Computed values

compound	symmetry	theory	result
InLaSrO4	C2/m, #12	r²SCAN	formation energy from the elements -2.82 eV/atom
TiK2S3	C2/m, #12	r²SCAN	first-step mass loss due to S release 14.4 %